Calculations on In2GaAlP4 (R3m) with mBJ yield a hole mass (harmonic mean over directions) of 0.341 m_e.
With PBEsol, we obtain for alumotantite (aluminium tantalate) (ε = +2% along [010], all other strain components zero) (remark: doubtful) a hole mass (harmonic mean over directions) of 1.462 m_e.
Calculations on Cu$_8$O$_2$SeS (F$\bar{4}$3m) with PBEsol yield a hole mass (harmonic mean over directions) of 0.395 m_e.
Calculations on Mg2CdHgTe4 (Cm) (+0.75% biaxial strain in the (001) plane) with mBJ yield a hole mass (harmonic mean over directions) of 0.374 m_e.